Calculated properties

- (100)-oriented PtGeTe surface [Pca21], 12.5 Å thick: TPSS workfunction 4.6 eV
- Sr2Sn2Bi [Cmmm], (110) surface, 13.1 Å film: GGA-PBEsol workfunction 3.1 eV
- SnSi4C3Ge2 [Imm2], sheet, 2 layers: LDA (remark: doubtful) workfunction 4.4 eV
- (100)-oriented WAgCu surface [I4mm], 10.9 Å thick: HSE12 workfunction 4.3 eV
- (001)-oriented Ta5Mo2 surface [C2/m], 7.2 Å thick: HSE workfunction 3.7 eV
- (10-11)-oriented Ca2Y2Au3 surface [R-3m], 8.5 Å thick: LDA workfunction 2.2 eV
- (11-20)-oriented VHfNbC3 surface [P3m1], 7.8 Å thick: r²SCAN workfunction 3.6 eV
- (100)-oriented Nb2Pd surface [I4/mcm], 9.5 Å thick: GGA-PBEsol workfunction 4.3 eV
- (001)-oriented RbIF surface [I4/mmm], 10.3 Å thick: LDA workfunction 6.9 eV
- OsO2Cl2 [I4/mmm], sheet, 2 layers: PBEsol+SOC (remark: doubtful) workfunction 7.0 eV
- RuCu, (11-20) film, ≈8 Å thick, Ru → Ir substitution at the outermost Ru sites: GGA-PBEsol workfunction 4.8 eV
- HfSnSe2Te2 [C2/m], (100) surface, 12.5 Å film: LDA workfunction 5.6 eV
- (110)-oriented ScNbRuRh surface [F-43m], 13.4 Å thick: GGA-PBEsol workfunction 4.3 eV
- Fe2Co3Ge [P-3m1], (10-10) surface, 3.4 Å film: PBEsol+SOC workfunction 4.1 eV
- (11-20)-oriented BaSrCu2Si2 surface [P-3m1], 6.1 Å thick: GGA-PBEsol workfunction 3.0 eV
- MnPd3Al4 [P4/mmm], (110) surface, 10.5 Å film: r²SCAN (remark: doubtful) workfunction 4.8 eV
- (001)-oriented NaSO2 surface [P2/c], 11.5 Å thick: LDA workfunction 4.0 eV
- PtPdCu2, (110) film, ≈8 Å thick, Cu → Mg substitution at the outermost Cu sites: HSE workfunction 4.1 eV
- TaNbWMo, (110) film, thickness ≈ 9 Å: HSE workfunction 4.8 eV
- (100)-oriented Ta9Nb2 surface [C2/m], 7.7 Å thick: v2-sregTM workfunction 4.0 eV
- Nb2Ni7 [C2/m], (001) surface, 5.9 Å film: r²SCAN workfunction 5.1 eV
- Ca2Pd6Ga [C2/m], (001) surface, 17.6 Å film: MS-PBEl workfunction 4.7 eV
- Zr4VCN4 [I4mm], (110) surface, 9.0 Å film: r²SCAN workfunction 2.4 eV
- NiCu2Al2, (010) film, film thickness ca. 7 Å, Miller indices {001} in the underlying tetragonal lattice, Sn substitution at the outermost Al positions: r²SCAN workfunction 4.5 eV
- (001)-oriented ScHfNi surface [Pnma], 3.8 Å thick: r²SCAN+rVV10 workfunction 2.9 eV
- CeO [Fm-3m], (001) surface, 9.8 Å film: GAM workfunction 2.6 eV
- GaSb, (100) film, ≈14 Å thick, Sb → As substitution at the outermost Sb sites: GGA-PBEsol (remark: doubtful) workfunction 4.3 eV
- Ag2RuBr6 [R-3], sheet, 2L: LDA workfunction 6.4 eV
- (10-11)-oriented Au6Cu7 surface [R-3m], 8.4 Å thick: HSE workfunction 4.6 eV
- (110)-oriented Hf3SiN surface [Cmcm], 12.9 Å thick: v2-sregTM workfunction 3.8 eV
- (110)-oriented TaNbMoMn surface [P4mm], 6.6 Å thick: HISS (remark: doubtful: the cells may be in different spin or electronic states, so their differences needn't come from the stated change) workfunction 4.8 eV
- (100)-oriented Ti2WSi2 surface [P4/mbm], 9.7 Å thick: LDA workfunction 4.5 eV